First-principles data

## orthorhombic NaAlTe2 (No. 33), against: water
G0W0@r²SCAN results
bandgap calculated with G0W0: 3.74 eV

## hexagonal Th3Ge5 (No. 189)
r²SCAN results
ΔEf: -0.68 eV atom⁻¹

## BaNd4Os5Si15 (I4)
r²SCAN results
remark: 4f moments left out
net magnetic moment μ: 0.00 μ_B/atom

## rhombohedral ScCrO3 (scandium chromite) (No. 161)
HSE results
computed energy gap: 4.62 eV